ScNbB4 in P6/mmm; r²SCAN, for the best-conducting or the mean polarisation; energy of the lowest-lying plasmon mode for the most conducting or the mean polarization 21.91 eV